Computed values

TaZrCN (R3m); revTPSS; density of states N(E) averaged over approximately EF ± 0.2 eV 0.292 states/eV per atom; ⟨vF⟩ 7.714 10⁵ m/s